First-principles data

orthorhombic OsGaAl [Fdd2] by r2SCAN meta-GGA → formation enthalpy -0.43 eV atom⁻¹
(0 1 0) orthorhombic AgGe2AsP2 surface [Cmc21] by r2SCAN+rVV10 (remark: perhaps lowered by a distortion) → γ_surf 0.65 J m-2
tetragonal Ag3AuIn2Ga2Te8 [P-4], temperature: 900, bands: hse06, doping: 19 by Boltzmann transport with scattering in proportion to the density of states (r2SCAN's bands fitted to HSE06's, with spin-orbit coupling) → thermoelectric power for 10¹⁹ electrons/cm³ at 900 K in the DOS scattering model -76 μV K⁻¹, Seebeck coefficient at 900 K and a hole concentration of 10¹⁹ cm⁻³ (scattering rate proportional to the DOS) 275 μV K⁻¹
orthorhombic TmTa4B10 [Cmmm] by linear response in r2SCAN → λ 0.54
rhombohedral NaNbO3 [R3c] by the Bethe-Salpeter equation (on r2SCAN's bands) → Bethe-Salpeter binding energy E_b of the first singlet exciton 0.681 eV, splitting between the lowest singlet and the lowest bright exciton 571 meV, energy of the first non-dark singlet exciton relative to the lowest singlet 203 meV, ΔE_ST 173.5 meV
trigonal Na2Co2PtTe6 [P-31m] by r2SCAN meta-GGA → B_0 39 GPa
orthorhombic Tl2NiMnO6 [Ibca] by r2SCAN+U → cell volume per atom 12.2 Å^3/atom
tetragonal ScIn(PO4)2 [I-4m2] by Boltzmann equation in r2SCAN → off-diagonal share of κ_lat at 300 K with the r2SCAN meta-GGA 4.00 %, κ_L,max/κ_L,min at 300 K (r2SCAN, BTE) 1.27, lowest directional κ_L at 300 K (r2SCAN, phonon BTE) 8.78 W m-1 K-1, r2SCAN average phonon linewidth-to-frequency ratio at 300 K 1.4 %, average lattice thermal conductivity at 300 K from the Boltzmann transport equation with r2SCAN 9.57 W m-1 K-1
gamma-Ca2SiO4 [Pnma] by r2SCAN meta-GGA → formation enthalpy -3.33 eV atom⁻¹ [lab value: formation enthalpy -554 kcal/mol, or -3.432 eV/atom (Ca-olivine)]
monoclinic BaC2O5 [C2/c] by HSE06 hybrid DFT → cell volume per atom 17.5 Å^3/atom
trigonal Rb4Cu6O5 [P31m] by r2SCAN+U → cell volume per atom 21.7 Å^3/atom
(2 -1 1) triclinic ZnHf2Zr3Ta2O16 surface [P1] by r2SCAN meta-GGA → γ_surf 1.26 J m-2
rhombohedral Tc4C [R-3m] by r2SCAN meta-GGA → formation enthalpy 0.04 eV atom⁻¹
triclinic MnFe3O4 [P-1] by r2SCAN+U → net magnetization 0.12 Bohr magnetons per atom
cubic TcC [Pm-3m] by r2SCAN meta-GGA → cell volume per atom 11.4 Å^3/atom
triclinic C12H14BN [P1] by the Bethe-Salpeter equation (on r2SCAN's bands) → Bethe-Salpeter binding energy E_b of the first singlet exciton 0.980 eV, splitting between the lowest singlet and the lowest bright exciton 0.000 meV, energy of the first non-dark singlet exciton relative to the lowest singlet 0.000 meV, total oscillator strength of the lowest bright exciton 0.59 per nm³, f_osc (first bright exciton, optimal polarization) 1.8 per nm³, ΔE_ST 1356.2 meV